## Pt on Si's site near the interface of pseudomorphic Si0.75Ge0.25 on Si(001), 2.1 Å from interface 1 on the Si₀.₇₅Ge₀.₂₅ side, site with 4 Si neighbors
hybrid DFT (HSE06) results
remark: one site in one model; one charge is only metastable
energy of the +1/0 charge transition level above the valence-band maximum of silicon: 0.25 eV
(+1/0) charge transition level below the CBM of Si: 0.87 eV
thermodynamic charge-state transition energy (-1/-2) from the valence band top of Si₀.₇₅Ge₀.₂₅: 0.96 eV
conduction band minimum of Si₀.₇₅Ge₀.₂₅ minus the (-1/-2) charge transition level: -0.05 eV
energy of the -1/-2 charge transition level above the valence-band maximum of silicon: 1.22 eV
(-1/-2) charge transition level below the CBM of Si: -0.10 eV

## cubic TaC (tantalum(IV) carbide) [No. 225], In interstitial
optB86b-vdW on r2SCAN geometries results
remark: not checked against measurements; it pushes an atom of C off its site
E_sol(In) vs. bulk In: 12.56 eV

## hydroxylated m-ZrO₂(1̄11) at a bridging OH coverage of 4.5 nm⁻², C atom (bonded to 2 H, C and P) of intact adsorbed BuPO3H2, coverage = 0.75/nm2
HSE06 ΔSCF on r2SCAN+rVV10 geometries results
remark: its lab check passed, but had no case like this; at best metastable, as a reacted form is lower
C 1s core-level binding energy (CLBE, from the surface's pre-adsorption vacuum level, aligned to one measured peak): 290.09 eV

## anatase titanium(IV) oxide [No. 141], F–Mg defect pair (F_{O}–Mg_{Ti}), spin-1/2 center with charge 0 and roughly C_2v symmetry
r2SCAN on HSE06 geometries results
remark: this charge is never the stable one
total net spin on fluorine atoms: 0.00 electrons
total net spin on magnesium atoms: 0.00 electrons
total net spin on oxygen atoms: 1.06 electrons
total net spin on titanium atoms: -0.06 electrons

## bulk AlN (P63mc) in which carbon occupies 6.25% of the aluminum positions (impurity density 3.0×10²¹ cm⁻³), dopants neutral and periodically arranged, cell fixed at undoped r2SCAN, Wyckoff site symmetry m, no SOC
LAK on r2SCAN geometries results
remark: not checked against measurements
dopant-induced VB edge shift (host-core reference): -0.037 eV
Bloch spectral weight of the VB edge: 70 %
percentage contribution of carbon to the valence band maximum (VBM): 0.9 %
spin splitting at the top of the valence band (E_minority − E_majority): 0.023 eV
conduction-band shift ΔEc relative to the undoped crystal, aligned at the host cores: -0.357 eV
spectral weight retained by the conduction band edge: 59 %

## α-quartz SiO₂(101̄0) surface with 7.6 vicinal Si-OH groups per nm², etch step (*O)3SiF + HF(g) + HF(g) → (*O)2SiF2 + *OH + HF(g) (HF breaking the Si-O back bond, with a second HF as the proton's relay), simulation box with 1.31 nm² in-plane area
RPBE//r2SCAN+rVV10 results
remark: r2SCAN+rVV10 missed its lab check on barriers; a lower path may exist; the reference surface relaxed to a lower form
Ea (from the adsorbed state): 2.51 eV
E(TS) − E(separated reactants): 1.89 eV
E(TS) − E(adsorbed products): 1.13 eV

## stibnite Sb2S3 [Pnma], interstitial P
G₀W₀@r2SCAN + r2SCAN+rVV10 relaxation energies results
remark: a lower state may be missing; not converged with the cell's size; not checked against measurements
(-/+) CTL above the VBM: 1.08 eV

## amorphous Si₃N₄ surface bearing 4.3 F nm⁻² and 4.3 NH nm⁻², surface Si atom (bonded to 4 N, and to N of the adsorbate; 1.4 Å below the adsorbate-free surface's top heavy atom) beside intact adsorbed Hf(NMe2)4, coverage = 0.86/nm2
r2SCAN ΔSCF on r2SCAN+rVV10 geometries results
remark: its lab check passed, but had no case like this; one small patch, and a learned potential made the glass; the surface is metastable, as it has a lower form
Si 2p3/2 core-level binding energy (CLBE, from the surface's pre-adsorption vacuum level, aligned to one measured peak): 107.13 eV
ΔEB(Si 2p3/2) relative to the substrate line: 0.11 eV
Si 2p3/2 CLS in the initial-state approximation, relative to the substrate peak: 0.30 eV
final-state relaxation term in BE(Si 2p3/2) − BE(substrate Si 2p3/2): -0.19 eV

## GaN (gallium mononitride), F–Zn defect pair (F_{N}–Zn_{Ga}), charge 0, spin 1/2, about C1 symmetry, nucleus: F with 2 Ga at 1.98 to 1.99 Å and 1 Zn at 2.20 Å, part of the defect, 2.64 Å from the atom with the most spin
PBEsol on HSE06 geometries results
remark: this charge is never the stable one; in a test radical the isotropic part was over 25% off the all-electron value
isotropic part of the fluorine-19 hyperfine coupling: 1237 MHz
axial component b of the fluorine-19 hyperfine interaction (A∥ = a_iso + 2b): 79.0 MHz

## monoclinic hafnium(IV) oxide [No. 14], Sc–Li defect pair (Sc_{Hf}–Liᵢ), charge +1, spin 1/2, about C1 symmetry, nucleus: Hf with 7 O at 2.03 to 2.27 Å, 2.27 Å from the atom with the most spin
hybrid DFT (HSE06) results
site spin magnetisation (Voronoi-cell integration): -0.009 electrons
net p-electron spin within the atom's projector augmented-wave sphere: -0.001 electrons
d-projected spin magnetization within the atom's PAW sphere: -0.009 electrons

## zinc blende AlN with In on 4.17% of the cation sites and Gd on 4.17% of the cation sites, stress-free, one quasi-random Al44In2Gd2N48 cell
DFT-PBEsol results
remark: not checked against measurements
energy above the wurtzite phase: 44.4 meV per formula unit

## amorphous ternary oxide containing indium and zinc in a mole ratio of 1 to 5, O atom (bonded to 1 In and 4 Zn at 2.00 to 2.17 Å), defect-free, melt-quenched sample 3
HSE06 on r2SCAN geometries results
remark: such values missed their lab check; a learned potential made the glass; the sign means little, as η is near 1
NQCC C_Q for ¹⁷O: -2.15 MHz

## hexagonal Ti₅Si₃ (pentatitanium trisilicide) [No. 193], Bi solute, rich limits from the elemental reference phases or the onset of spontaneous vacancy formation, neglecting secondary compound phases
DFT (r2SCAN) results
remark: this method missed its lab check
activation energy for Ti-vacancy-mediated diffusion at equilibrium under Ti-rich conditions, referenced to the most stable site: 8.47 eV
activation energy for Ti-vacancy-mediated diffusion at equilibrium under Si-rich conditions, referenced to the most stable site: 3.69 eV

## amorphous 3:2:1 indium-gallium-zinc oxide, Ga atom (neighbours O at 1.85, 1.85, 1.86 and 1.89 Å; nearest metal Ga at 3.21 Å; 2.63 Å from the defect) at interstitial H (charge +1; as a hydroxyl; nearest metals Zn at 2.4 Å, In at 2.5 Å, Zn at 2.5 Å, Ga at 2.6 Å and Zn at 2.7 Å)
LAK ΔSCF on r2SCAN geometries results
remark: not checked against measurements; a learned potential made the glass; without the cell's charged background, about 0.2 eV higher per unit of positive charge
Ga 2p core-level binding energy shift relative to the Ga average in the defect-free film: 0.25 eV

## amorphous ternary oxide containing indium and zinc in a mole ratio of 1 to 2, In atom (bonded to 4 O; to 5 O without the defect; 2.75 Å from the defect) at an O vacancy holding two H (charge 0; as two H on metals; the missing O was bonded to 2 In and 2 Zn; nearest metals Zn at 1.9 Å, In at 2.4 Å, Zn at 2.6 Å, In at 2.8 Å and Zn at 3.0 Å)
DFT (r2SCAN) results
remark: not checked against measurements; a learned potential made the glass; with the core hole its sign may differ
In 1s binding energy shift in the initial-state approximation, relative to the In mean in the pristine film: 0.35 eV
initial-state ΔBE(In 1s) vs. the same atom without the defect: 0.22 eV

## amorphous Ga-Zn oxide (Ga:Zn = 1:1), O atom (bonded to 2 Ga and 2 Zn; 2.62 Å from the defect) at an O vacancy (charge +2; the missing O was bonded to 2 Ga and 1 Zn; nearest metals Ga at 1.6 Å, Ga at 2.0 Å, Zn at 2.0 Å, Zn at 3.0 Å and Zn at 3.4 Å)
HSE06 on r2SCAN geometries results
remark: such values missed their lab check; a learned potential made the glass; includes a lasting rearrangement of the glass
NQCC C_Q for ¹⁷O: -4.14 MHz

## Ir(cod)Cp adsorbed on Ir(100), cod: 1,5-cyclooctadiene
rev-vdW-DF2 results
ΔZPE_ads: -0.07 eV
net QTAIM charge on the adsorbate: 0.16 e
Δφ on adsorption at 1.86 nm² per adsorbate: -1.55 eV
upper end of the adsorbate's harmonic vibrational spectrum: 3111 1/cm

## Aurivillius-phase SrBi2Ta2O9 [Cmc21], P on O's site, on the 8b site with 1 Ta neighbours at a mean 1.89 Å, in the growth that favours it most, with chemical potentials relative to the elements of -3.95 eV for P and -2.25 eV for O
r2SCAN with HSE06 band edges results
remark: an unsure finite-size correction; not checked against measurements
defect formation energy of the +7 charge state for EF at the valence band edge: -15.64 eV
ΔHf (EF = E_VBM + Eg/2): -2.46 eV

## cubic NbN (niobium(III) nitride) [No. 225], uniaxial tension along [111] superimposed on a constant hydrostatic pressure of 4 GPa, other stress components relaxed, stress and strain relative to the hydrostatic state
DFT (r2SCAN) results
remark: in r2SCAN the structure is unstable, or nearly so, even before it's strained
length of the most stretched Nb–N bond at 27.5% tensile strain: 2.314 angstrom
length of the most stretched Nb–N bond at 30% tensile strain: 2.332 angstrom
length of the most stretched Nb–N bond at 32.5% tensile strain: 2.351 angstrom
length of the most stretched Nb–N bond at 35% tensile strain: 2.372 angstrom
length of the most stretched Nb–N bond at 37.5% tensile strain: 2.393 angstrom
length of the most stretched Nb–N bond at 40% tensile strain: 2.415 angstrom

## AlN (aluminium nitride), C–Ca defect pair (C_{N}–Ca_{Al}), charge +1, spin 1/2, about Cs symmetry, nucleus: Al with 3 N at 1.87 Å and 1 C at 1.97 Å, 3.3 Å from the atom with the most spin
hybrid DFT (HSE06) results
remark: this charge is never the stable one; the isotropic part lacks core polarization
aluminum-27 A-tensor principal value closest to zero: 3.29 MHz
intermediate-magnitude principal value of the ²⁷Al hyperfine tensor: 6.17 MHz
largest-magnitude principal value of the ²⁷Al hyperfine tensor: 8.22 MHz

## amorphous ternary oxide containing gallium and zinc in a mole ratio of 2 to 1, Ga atom (bonded to 5 O; 2.77 Å from the defect) at interstitial H (charge -1; as a hydroxyl; nearest metals Ga at 2.5 Å, Zn at 2.5 Å, Zn at 2.5 Å, Zn at 2.6 Å and Ga at 2.7 Å)
DFT (r2SCAN) results
remark: such values missed their lab check; a learned potential made the glass; metals trap two of the electrons; includes a lasting rearrangement of the glass
⁷¹Ga quadrupole coupling C_Q (eQV_zz/h): -8.4 MHz
asymmetry ηQ of the quadrupole coupling tensor: 0.21

## bare (110)-oriented tungsten surface, C atom (bonded to 3 C, and to W of the surface) of intact adsorbed benzaldehyde, coverage = 0.88/nm2
RPBE ΔSCF on r2SCAN+rVV10 geometries results
remark: not checked against measurements
core-level C 1s binding-energy shift (relative to C bonded to 3 C in gaseous benzaldehyde, after adding the adsorbate-free surface's work function): -1.45 eV

## reaction HfCpNCl2* → HfCpNCl* + Cl* on Hf/N-terminated HfN(100)
rev-vdW-DF2 results
remark: this method puts whole depositions too far uphill
ΔE_rxn (species adsorbed separately): -0.23 eV

## bare (0001)-oriented cobalt surface, C atom (bonded to 2 H, C and S) of intact adsorbed BuSH, coverage = 1.19/nm2
r2SCAN on r2SCAN+rVV10 geometries results
remark: at best metastable, as a reacted form is lower
ground-state Bader charge of C: -0.11 e
QTAIM charge of C in the presence of the core hole, including the hole's charge: -1.08 e
adsorbate's uptake of Bader electrons in response to core ionisation (overstates the charge transfer): 0.69

## a 3-atom Cu cluster on TiN(111), with a full layer of NH in the places of the next N, unreacted with the surface
r2SCAN+rVV10 results
remark: this method missed its lab check; an idealized termination
E(heaped or upright) − E(flat-lying): -0.91 eV

## one F atom replacing one O atom in amorphous In-Ga oxide (In:Ga atomic ratio 2:1), at an O position whose bonds to In were 2.12, 2.15, 2.24 and 2.26 Å long before the defect was created
hybrid DFT (HSE06) results
remark: a learned potential made the glass; not checked against measurements; one site in one model; one of its charges may have a lower form; it settled at another place or with other bonds; includes a lasting rearrangement of the glass
(-/+) CTL below the CBM: -1.33 eV

## 4H-SiC(0001̄):H (one H per top C atom) following adsorption of 3.1 HCl per square nanometre, removal of one surface atom as SiCl3(g), periodic surface cell, 0.98 nm² in area
HSE06//r2SCAN+rVV10 results
remark: not checked against measurements; a rebuilt layer, which a real surface needn't reach; an upper bound; on the hexagonally stacked one of this polytype's two terraces
ΔE_rem (minimum over sites found, any ligands supplied by the surface): 3.14 eV

## amorphous InGaZnO4 (cooled at 3 K/ps), Zn atom (bonded to 5 O; 3.71 Å from the defect) at an O vacancy (charge +2; the missing O was bonded to 2 In, 1 Ga and 1 Zn; nearest metals Zn at 2.3 Å, Ga at 2.3 Å, In at 2.4 Å, In at 2.4 Å and Zn at 3.7 Å)
HSE06 on r2SCAN geometries results
remark: such values missed their lab check; a learned potential made the glass
electric quadrupole interaction constant C_Q(⁶⁷Zn): -15.0 MHz

## CH₂CO(ads) on RuAl(110) with Al/Ru termination
RPBE//rev-vdW-DF2 results
remark: the same calculation in rev-vdW-DF2 missed its lab check on binding energies; some starts fell apart, so it may be short-lived
ΔG_ads (harmonic approximation, 200 °C, 10 Pa): 0.18 eV
ΔG_ads (harmonic approximation, 300 °C, 10 Pa): 0.45 eV
ΔG_ads (harmonic approximation, 400 °C, 10 Pa): 0.72 eV

## amorphous 3:1:1 indium-gallium-zinc oxide, O atom (bonded to 3 In at 2.06 to 2.13 Å), defect-free, melt-quenched sample 5
DFT (r2SCAN) results
remark: such values missed their lab check; a learned potential made the glass
NQCC C_Q for ¹⁷O: 2.65 MHz
asymmetry ηQ of the quadrupole coupling tensor: 0.53

## bare (111)-oriented palladium surface, O atom (bonded to H and C; donating an H bond to O) of intact adsorbed acetylacetone (enol), coverage = 0.95/nm2
r2SCAN ΔSCF on r2SCAN+rVV10 geometries results
remark: its lab check passed, but had no case like this
binding energy of the O 1s photoemission line (zero at the Fermi level, calibrated using one measured line): 532.17 eV

## SnF₄(001) slab, reaction Sn(NH2)3* + F* + NH3(g) → Sn(NH2)4* + HF(g) at a top Sn atom (originally bonded to 6 F), periodic surface cell, 1.65 nm² in area
RPBE//r2SCAN+rVV10 results
remark: not checked against measurements; a state may be metastable
reaction energy ΔE for taking up the ligand: 0.51 eV